First-principles data

Q: What does rev-vdW-DF2 give for the splitting of surface-bound SiH4 into adsorbed SiH3 and one hydrogen adatom on the silicon-terminated (10-12) face of NbSi2 precovered with 16.3 fluorine atoms per square nanometer (1.53 nm² surface supercell) (remark: the layer has a lower arrangement that the search missed; the surface itself rearranges; the layer rearranges into a higher form than its reference, and a lower one may exist; may include a further rebuilding of the surface)?
A: The d(Si–H) at the transition state for the bond being cleaved is 1.95 Å, the absolute value of the transition-state imaginary frequency, frozen slab is 770 cm^-1, the q_ads(TS), net Bader charge is -0.02 e and the change in forward activation energy on including zero-point energy is -0.04 eV.